Computed values

RbTaP$_{2}$O$_{8}$ (space group C2/m, no. 12); r²SCAN+rVV10; mass per unit volume: 4.13 g/cc; E$_{compound}$ − E$_{competing}$ phases: -14 meV atom⁻¹; E$_{coh}$: 5.96 eV per atom
In$_{4}$MgSrP$_{4}$ (space group R-3m, no. 166); DFT-PBE; mass per unit volume: 4.58 g/cc; E$_{compound}$ − E$_{competing}$ phases: 57 meV atom⁻¹; E$_{coh}$: 3.07 eV per atom; density of states at the Fermi level: 0.05 per eV per atom
titanium(IV) sulfide (space group R-3m, no. 166); r²SCAN+rVV10; mass per unit volume: 3.11 g/cc; E$_{compound}$ − E$_{competing}$ phases: 10 meV atom⁻¹; E$_{coh}$: 5.18 eV per atom; vs expt.: TiS2 (P-3m1): density = 3.22 g/cm³ (293 K), cohesive energy = 4.94 eV per atom (heats of formation)
AcYBr$_{6}$ (space group P-6, no. 174); r²SCAN+rVV10; mass per unit volume: 5.37 g/cc; E$_{compound}$ − E$_{competing}$ phases: 44 meV atom⁻¹; E$_{coh}$: 4.35 eV per atom
ZnLi$_{2}$F$_{4}$ (space group C2/m, no. 12); r²SCAN+rVV10; mass per unit volume: 3.29 g/cc; E$_{compound}$ − E$_{competing}$ phases: 41 meV atom⁻¹; E$_{coh}$: 4.11 eV per atom
In$_{7}$Te$_{10}$ (space group R32, no. 155); r²SCAN+rVV10; mass per unit volume: 5.59 g/cc; E$_{compound}$ − E$_{competing}$ phases: -8 meV atom⁻¹; E$_{coh}$: 2.99 eV per atom
TiCdRb$_{2}$Se$_{4}$ (space group Fddd, no. 70); DFT (r2SCAN); mass per unit volume: 4.01 g/cc; E$_{compound}$ − E$_{competing}$ phases: -3 meV atom⁻¹; E$_{coh}$: 3.47 eV per atom
lithium yttrium fluoride (space group I4$_{1}$/a, no. 88); DFT (r2SCAN); mass per unit volume: 4.00 g/cc; E$_{compound}$ − E$_{competing}$ phases: -10 meV atom⁻¹; E$_{coh}$: 5.59 eV per atom; vs expt.: density = 3.95 g/cm³ (scheelite, single crystal)
Tl(CN)2 (space group I41/a); DFT (r2SCAN); mass per unit volume: 4.02 g/cc; E$_{compound}$ − E$_{competing}$ phases: 574 meV atom⁻¹; E$_{coh}$: 4.81 eV per atom
LiAgBr2 (space group I-42d); r²SCAN+rVV10; mass per unit volume: 4.27 g/cc; E$_{compound}$ − E$_{competing}$ phases: 45 meV atom⁻¹
K2BeCrF6 (space group I4/mmm); r²SCAN+U; mass per unit volume: 3.40 g/cc; E$_{compound}$ − E$_{competing}$ phases: 119 meV atom⁻¹
BaB2O3F2 (space group P31m); DFT (r2SCAN); mass per unit volume: 4.67 g/cc; E$_{compound}$ − E$_{competing}$ phases: 16 meV atom⁻¹; E$_{coh}$: 6.28 eV per atom
TiNbRu2 (space group Fm-3m); DFT-PBEsol; mass per unit volume: 9.60 g/cc; density of states at the Fermi level: 0.94 per eV per atom
KLi2Cu3As2 (space group R-3m); r²SCAN+rVV10; mass per unit volume: 4.63 g/cc; E$_{compound}$ − E$_{competing}$ phases: 172 meV atom⁻¹; E$_{coh}$: 3.11 eV per atom; density of states at the Fermi level: 0.20 per eV per atom
CdHgCa (space group P-6m2, no. 187); DFT (r2SCAN); mass per unit volume: 7.70 g/cc; E$_{compound}$ − E$_{competing}$ phases: -8 meV atom⁻¹; E$_{coh}$: 1.67 eV per atom; density of states at the Fermi level: 0.48 per eV per atom
ZnMgGe (space group P4/nmm, no. 129); r²SCAN+rVV10; mass per unit volume: 5.06 g/cc; E$_{coh}$: 2.64 eV per atom; density of states at the Fermi level: 0.224 per eV per atom
niobium(IV) carbide (space group R-3m, no. 166); DFT (r2SCAN); mass per unit volume: 7.76 g/cc; E$_{compound}$ − E$_{competing}$ phases: 57 meV atom⁻¹; E$_{coh}$: 7.61 eV per atom; density of states at the Fermi level: 0.47 per eV per atom; vs expt.: NbC (B1, Fm-3m): cohesive energy = 1570 kJ/mol; NbC (fcc, Fm-3m): density = 7.8 g/cm³ (pyrolytic deposit)
PtMoV (space group P4/mmm, no. 123); DFT (r2SCAN); mass per unit volume: 12.63 g/cc; E$_{compound}$ − E$_{competing}$ phases: 304 meV atom⁻¹; E$_{coh}$: 5.48 eV per atom; density of states at the Fermi level: 0.91 per eV per atom
Y$_{4}$B$_{5}$C$_{4}$ (space group Immm, no. 71); DFT (r2SCAN); mass per unit volume: 4.68 g/cc; E$_{compound}$ − E$_{competing}$ phases: 48 meV atom⁻¹; density of states at the Fermi level: 0.32 per eV per atom
calcium titanium oxide (space group Pnma, no. 62); DFT (LDA); mass per unit volume: 4.23 g/cc; vs expt.: density = 4.1 g/cm³ (orthorhombic)
RuB2 (space group Pmmn); r²SCAN+rVV10; mass per unit volume: 7.61 g/cc; E$_{compound}$ − E$_{competing}$ phases: -14 meV atom⁻¹; E$_{coh}$: 6.74 eV per atom; density of states at the Fermi level: 0.18 per eV per atom; vs expt.: density = 7.567 g/cm³ (X-ray)
HgBeCl3 (space group P-1); r²SCAN+rVV10; mass per unit volume: 4.49 g/cc; E$_{compound}$ − E$_{competing}$ phases: 26 meV atom⁻¹; E$_{coh}$: 3.01 eV per atom
NaRhPbH6 (space group F-43m); DFT (r2SCAN); mass per unit volume: 5.58 g/cc; E$_{compound}$ − E$_{competing}$ phases: 33 meV atom⁻¹; E$_{coh}$: 2.75 eV per atom
TlAsTe$_{2}$ (space group P2$_{1}$, no. 4); DFT (r2SCAN); mass per unit volume: 6.60 g/cc; E$_{compound}$ − E$_{competing}$ phases: 25 meV atom⁻¹; E$_{coh}$: 2.50 eV per atom